Relaxed structures from a DFT study of Cr on C's site in SiC (P63mc); 4H polytype, quasi-cubic (k) C site, neutral, Cr relaxed off the site, like an interstitial beside a vacancy

They can include metastable forms, forms that only their symmetry keeps from distorting, and reference structures, such as a clean host or a free molecule. Many lattices were held, and may come from another functional.

A supercell with the defect (35 C, 1 Cr and 36 Si atoms, net moment 2 μB), relaxed in r2SCAN:
72
Lattice="9.228 0 0 4.614 7.9917 0 0 0 10.0714" pbc="T T T"
Si 7.683 2.649 0.004
Si 4.598 2.653 0.009
Si 6.137 5.326 0.004
Cr 0.886 0.511 1.51
C 6.214 0.022 1.867
C 4.594 2.651 1.893
C 7.642 2.712 1.891
C 10.765 2.687 1.898
C 6.171 5.258 1.89
C 9.247 5.337 1.881
C 3.127 5.369 1.869
C 7.711 7.977 1.899
Si 12.556 7.248 2.398
Si 6.144 1.782 2.515
Si 4.617 4.427 2.515
Si 7.704 4.446 2.519
Si 10.802 4.479 2.508
Si 9.282 7.113 2.508
Si 3.079 1.775 2.554
Si 9.129 1.987 2.692
Si 6.286 6.909 2.69
C 3.073 1.773 4.436
C 6.159 1.788 4.411
C 4.629 4.437 4.411
C 7.706 4.448 4.41
C 10.788 4.459 4.399
C 9.257 7.111 4.398
C 12.361 7.136 4.359
C 9.223 1.836 4.521
C 6.202 7.067 4.519
Si 0.024 0.012 5.03
Si 6.188 -0.001 4.995
Si 4.618 2.665 5.042
Si 9.246 5.337 5.028
Si 3.095 5.357 4.995
Si 7.672 2.694 5.076
Si 10.781 2.696 5.066
Si 6.17 5.296 5.075
Si 7.726 7.987 5.065
C 4.61 2.66 6.929
C 7.67 2.68 6.937
C 10.765 2.666 6.944
C 6.158 5.301 6.937
C 9.227 5.326 6.917
C 12.293 5.321 6.884
C 7.693 7.987 6.943
C 10.756 7.983 6.884
C 13.836 7.986 6.916
Si 7.657 0.894 7.497
Si 4.605 6.182 7.497
Si 10.767 6.215 7.535
Si 1.531 0.882 7.556
Si 4.614 0.883 7.553
Si 6.138 3.542 7.585
Si 3.073 3.552 7.553
Si 9.22 3.553 7.557
Si 7.688 6.206 7.556
C 1.519 0.875 9.441
C 4.594 0.881 9.446
C 7.607 0.904 9.357
C 3.062 3.536 9.446
C 9.21 3.548 9.448
C 4.587 6.133 9.358
C 7.68 6.199 9.448
C 10.76 6.21 9.434
C 6.139 3.542 9.469
Si 13.698 7.906 9.814
Si 10.744 2.674 10.059
Si 3.066 5.308 10.063
Si 9.225 5.325 10.07
Si 7.689 7.964 10.059
Si 10.745 7.991 10.062

A supercell with the defect (127 C, 1 Cr and 128 Si atoms, net moment 2 μB), relaxed in r2SCAN:
256
Lattice="12.304 0 0 6.152 10.6556 0 0 0 20.1428" pbc="T T T"
Si 4.597 2.654 0.006
Si 7.676 2.658 -0.002
Si 10.753 2.656 0.001
Si 6.14 5.318 -0.002
Si 9.217 5.321 0
Si 12.293 5.328 0.003
Si 15.369 5.321 0.004
Si 7.677 7.984 0.001
Si 10.761 7.982 0.003
Si 12.293 10.649 0.004
Cr 0.873 0.503 1.525
C 9.294 0.03 1.867
C 4.6 2.656 1.895
C 7.675 2.666 1.887
C 10.702 2.744 1.895
C 13.829 2.672 1.901
C 6.146 5.313 1.887
C 9.225 5.326 1.886
C 12.306 5.34 1.892
C 15.388 5.346 1.891
C 7.727 7.895 1.895
C 4.673 8.033 1.867
C 10.778 7.987 1.892
C 13.868 8.006 1.881
C 9.229 10.641 1.9
C 12.323 10.653 1.891
Si 17.177 9.917 2.402
Si 6.15 1.774 2.521
Si 9.218 1.794 2.517
Si 4.611 4.439 2.521
Si 7.689 4.439 2.52
Si 10.749 4.482 2.527
Si 13.846 4.455 2.526
Si 6.163 7.086 2.518
Si 9.256 7.068 2.527
Si 12.331 7.119 2.52
Si 15.424 7.148 2.51
Si 10.782 9.763 2.526
Si 13.903 9.783 2.51
Si 3.077 1.777 2.558
Si 12.183 1.991 2.695
Si 7.816 9.554 2.696
C 3.077 1.777 4.44
C 6.16 1.783 4.416
C 9.241 1.795 4.417
C 4.624 4.444 4.416
C 7.7 4.446 4.416
C 10.775 4.46 4.424
C 13.862 4.461 4.42
C 6.175 7.106 4.417
C 9.249 7.102 4.424
C 12.328 7.118 4.414
C 15.412 7.129 4.405
C 10.794 9.774 4.42
C 13.879 9.783 4.405
C 16.984 9.806 4.37
C 12.3 1.842 4.529
C 7.746 9.732 4.529
Si 6.182 0.006 5.035
Si 9.276 0.01 5.012
Si 4.624 2.67 5.047
Si 7.698 2.67 5.04
Si 6.161 5.331 5.04
Si 12.318 5.343 5.042
Si 3.096 5.351 5.035
Si 4.646 8.029 5.012
Si 10.786 7.996 5.042
Si 13.87 8.008 5.03
Si 0.03 0.018 5.051
Si 10.75 2.699 5.093
Si 13.86 2.698 5.078
Si 9.235 5.332 5.05
Si 7.713 7.96 5.094
Si 9.266 10.654 5.078
C 0.02 0.011 6.941
C 6.169 0.005 6.924
C 9.25 0.007 6.913
C 4.624 2.669 6.932
C 7.697 2.67 6.929
C 3.089 5.34 6.924
C 6.161 5.331 6.929
C 9.233 5.331 6.937
C 12.314 5.336 6.929
C 4.631 8.007 6.912
C 10.778 7.996 6.929
C 13.857 8 6.92
C 3.098 0.007 6.953
C 1.555 2.679 6.953
C 10.761 2.68 6.963
C 7.702 7.979 6.963
Si 15.395 8.888 7.547
Si 1.553 0.896 7.571
Si 4.632 0.894 7.567
Si 7.707 0.89 7.55
Si 10.777 0.892 7.563
Si 3.091 3.564 7.567
Si 6.158 3.555 7.56
Si 9.225 3.559 7.576
Si 12.311 3.562 7.57
Si 4.624 6.229 7.55
Si 7.695 6.209 7.576
Si 10.773 6.219 7.561
Si 13.853 6.224 7.554
Si 6.162 8.887 7.564
Si 9.24 8.88 7.57
Si 12.317 8.884 7.554
C 7.695 0.888 9.446
C 4.617 6.219 9.446
C 13.845 6.217 9.447
C 12.307 8.88 9.447
C 15.384 8.881 9.443
C 1.544 0.89 9.46
C 4.621 0.89 9.457
C 10.769 0.889 9.455
C 3.082 3.556 9.457
C 6.153 3.552 9.453
C 9.225 3.554 9.462
C 12.306 3.555 9.459
C 7.69 6.211 9.462
C 10.767 6.216 9.453
C 6.155 8.881 9.455
C 9.232 8.879 9.459
Si 0.004 0.002 10.075
Si 3.082 0.002 10.077
Si 6.158 0.001 10.072
Si 9.231 0 10.07
Si 1.543 2.667 10.077
Si 4.618 2.666 10.078
Si 7.689 2.663 10.076
Si 10.767 2.665 10.076
Si 3.08 5.332 10.072
Si 6.151 5.327 10.076
Si 9.229 5.328 10.08
Si 12.308 5.331 10.075
Si 4.616 7.993 10.07
Si 7.692 7.991 10.076
Si 10.771 7.992 10.075
Si 13.846 7.994 10.067
C 3.075 -0.001 11.962
C 1.537 2.663 11.962
C 4.611 2.662 11.964
C 7.685 2.661 11.961
C 10.763 2.663 11.96
C 3.074 5.326 11.959
C 6.148 5.324 11.961
C 9.226 5.326 11.962
C 12.303 5.328 11.96
C 7.688 7.989 11.96
C 10.766 7.991 11.96
C 13.839 7.99 11.954
C 16.914 7.989 11.956
C 6.15 10.654 11.959
C 12.301 10.654 11.959
C 15.376 10.654 11.956
Si 3.074 1.775 12.593
Si 6.149 1.774 12.592
Si 9.224 1.775 12.586
Si 12.302 1.775 12.587
Si 4.611 4.438 12.592
Si 7.687 4.438 12.59
Si 10.765 4.441 12.587
Si 13.84 4.439 12.59
Si 6.149 7.101 12.586
Si 9.228 7.102 12.587
Si 12.303 7.103 12.589
Si 15.375 7.101 12.584
Si 7.688 9.766 12.587
Si 10.764 9.766 12.59
Si 13.837 9.765 12.584
Si 16.914 9.765 12.582
C 3.069 1.772 14.486
C 6.145 1.772 14.485
C 9.22 1.773 14.476
C 12.297 1.773 14.477
C 4.607 4.436 14.485
C 7.684 4.437 14.482
C 10.761 4.442 14.476
C 13.835 4.435 14.484
C 6.145 7.099 14.476
C 9.227 7.099 14.476
C 12.298 7.101 14.482
C 15.367 7.096 14.473
C 7.684 9.763 14.477
C 10.758 9.764 14.484
C 13.828 9.761 14.473
C 16.907 9.762 14.47
Si 4.605 2.659 15.108
Si 7.682 2.66 15.104
Si 10.757 2.667 15.09
Si 13.832 2.658 15.106
Si 6.144 5.323 15.104
Si 9.222 5.324 15.104
Si 12.296 5.325 15.105
Si 15.37 5.321 15.105
Si 7.688 7.983 15.09
Si 10.759 7.987 15.105
Si 13.832 7.986 15.102
Si 16.902 7.982 15.086
Si 9.217 10.65 15.106
Si 15.363 10.647 15.086
Si 18.444 10.649 15.088
Si 12.293 10.65 15.105
C 4.599 2.655 16.997
C 7.677 2.658 16.992
C 10.75 2.671 16.969
C 13.824 2.652 16.996
C 6.14 5.319 16.992
C 9.218 5.322 16.992
C 12.292 5.322 16.993
C 15.364 5.315 16.993
C 7.688 7.975 16.969
C 10.755 7.984 16.993
C 13.828 7.984 16.99
C 16.891 7.972 16.963
C 9.209 10.646 16.996
C 12.285 10.648 16.993
C 15.35 10.642 16.963
C 18.431 10.641 16.973
Si 1.514 0.874 17.618
Si 4.596 0.879 17.627
Si 7.67 0.88 17.618
Si 10.719 0.894 17.559
Si 3.059 3.54 17.627
Si 6.137 3.543 17.626
Si 9.213 3.547 17.622
Si 12.285 3.546 17.619
Si 4.598 6.202 17.618
Si 7.678 6.205 17.622
Si 10.754 6.208 17.625
Si 13.829 6.208 17.625
Si 6.134 8.836 17.56
Si 9.214 8.866 17.619
Si 12.291 8.872 17.625
Si 15.366 8.871 17.611
C 10.68 0.908 19.423
C 6.127 8.794 19.424
C 1.514 0.874 19.51
C 4.595 0.878 19.524
C 7.663 0.882 19.51
C 3.058 3.54 19.524
C 6.134 3.541 19.52
C 9.214 3.546 19.516
C 12.282 3.549 19.516
C 4.596 6.194 19.511
C 7.678 6.206 19.516
C 10.754 6.208 19.519
C 13.831 6.209 19.519
C 9.215 8.861 19.516
C 12.293 8.872 19.519
C 15.373 8.875 19.507
Si 18.308 10.57 19.885
Si 9.203 0.003 20.129
Si 13.814 2.674 20.132
Si 4.605 7.968 20.13
Si 13.84 7.99 20.139
Si 9.224 10.626 20.131

A supercell with the defect (35 C, 1 Cr and 36 Si atoms, net moment 2 μB), relaxed in HSE06 with r2SCAN's correction to the forces for the k-mesh:
72
Lattice="9.2062 0 0 4.6031 7.9728 0 0 0 10.0483" pbc="T T T"
Si 4.581 2.644 0.015
Si 7.659 2.639 0.01
Si 6.116 5.311 0.009
Si 9.198 5.309 0.003
Cr 0.89 0.514 1.501
C 6.202 0.02 1.868
C 4.579 2.642 1.895
C 7.624 2.703 1.893
C 10.732 2.677 1.9
C 6.154 5.247 1.892
C 9.223 5.324 1.881
C 3.119 5.36 1.869
C 7.684 7.953 1.901
Si 12.543 7.242 2.388
Si 6.13 1.779 2.514
Si 4.606 4.418 2.514
Si 7.687 4.438 2.518
Si 10.778 4.471 2.507
Si 9.261 7.098 2.506
Si 3.069 1.771 2.555
Si 9.106 1.977 2.701
Si 6.264 6.896 2.699
C 12.341 7.127 4.346
C 3.069 1.774 4.432
C 6.149 1.79 4.405
C 4.623 4.432 4.405
C 7.693 4.444 4.404
C 10.768 4.455 4.393
C 9.24 7.1 4.392
C 9.205 1.838 4.524
C 6.193 7.056 4.522
Si 0.026 0.016 5.026
Si 6.178 0.002 4.984
Si 4.609 2.662 5.036
Si 9.226 5.328 5.02
Si 3.09 5.35 4.984
Si 7.654 2.692 5.071
Si 10.758 2.694 5.062
Si 6.157 5.285 5.07
Si 7.711 7.971 5.061
C 4.598 2.653 6.919
C 7.65 2.675 6.928
C 10.738 2.659 6.935
C 6.142 5.286 6.928
C 9.204 5.313 6.906
C 12.262 5.308 6.87
C 7.672 7.969 6.935
C 10.729 7.963 6.87
C 13.8 7.966 6.908
Si 1.521 0.876 7.545
Si 4.599 0.878 7.541
Si 7.634 0.89 7.483
Si 3.062 3.541 7.541
Si 9.193 3.542 7.545
Si 4.589 6.163 7.483
Si 7.666 6.188 7.545
Si 10.738 6.197 7.522
Si 6.119 3.531 7.576
C 7.577 0.897 9.338
C 4.567 6.109 9.338
C 1.501 0.864 9.425
C 4.573 0.873 9.43
C 3.045 3.521 9.43
C 9.179 3.534 9.431
C 7.653 6.179 9.431
C 10.726 6.19 9.417
C 6.115 3.528 9.455
Si 13.652 7.88 9.794
Si 10.713 2.665 10.04
Si 12.259 5.292 10.045
Si 7.665 7.943 10.04
Si 10.713 7.969 10.045

A supercell with the defect (35 C, 1 Cr and 36 Si atoms, net moment 2 μB), relaxed in PBEsol with r2SCAN's correction to the forces for the k-mesh:
72
Lattice="9.2371 0 0 4.6185 7.9995 0 0 0 10.0796" pbc="T T T"
Si 7.684 2.644 0.01
Si 4.595 2.651 0.014
Si 6.134 5.328 0.009
Si 9.227 5.326 0.003
Si 12.297 5.309 -0.001
Cr 0.955 0.554 1.502
C 6.227 0.018 1.877
C 4.591 2.649 1.9
C 7.642 2.711 1.896
C 10.769 2.691 1.907
C 6.171 5.258 1.895
C 9.254 5.342 1.887
C 3.13 5.384 1.878
C 7.714 7.98 1.908
Si 12.585 7.267 2.401
Si 6.147 1.784 2.523
Si 4.619 4.43 2.522
Si 7.714 4.453 2.528
Si 10.812 4.487 2.514
Si 9.292 7.12 2.515
Si 3.078 1.777 2.567
Si 9.138 1.995 2.697
Si 6.295 6.914 2.691
C 3.079 1.781 4.447
C 6.167 1.796 4.419
C 4.637 4.447 4.419
C 7.718 4.458 4.418
C 10.803 4.47 4.407
C 9.27 7.124 4.406
C 12.381 7.152 4.359
C 9.235 1.841 4.53
C 6.209 7.082 4.525
Si 0.026 0.017 5.04
Si 6.197 0.003 5.001
Si 9.256 5.346 5.036
Si 3.1 5.368 5.001
Si 4.623 2.671 5.053
Si 7.678 2.7 5.085
Si 10.792 2.703 5.076
Si 6.176 5.303 5.084
Si 7.734 7.998 5.074
C 4.611 2.661 6.941
C 7.674 2.681 6.95
C 6.161 5.304 6.949
C 9.233 5.33 6.927
C 12.302 5.326 6.893
C 10.764 7.989 6.893
C 13.846 7.992 6.927
C 10.771 2.666 6.956
C 7.695 7.994 6.955
Si 7.662 0.889 7.51
Si 4.603 6.187 7.509
Si 10.772 6.217 7.546
Si 1.524 0.878 7.57
Si 4.613 0.879 7.564
Si 6.138 3.541 7.599
Si 3.07 3.552 7.565
Si 9.222 3.553 7.568
Si 7.69 6.208 7.567
C 7.606 0.895 9.375
C 4.581 6.132 9.374
C 10.76 6.209 9.447
C 1.505 0.867 9.456
C 4.587 0.874 9.46
C 3.054 3.531 9.46
C 6.135 3.537 9.485
C 9.207 3.546 9.46
C 7.676 6.196 9.46
Si 13.712 7.911 9.843
Si 10.744 2.675 10.071
Si 7.688 7.965 10.072
Si 10.748 7.993 10.078
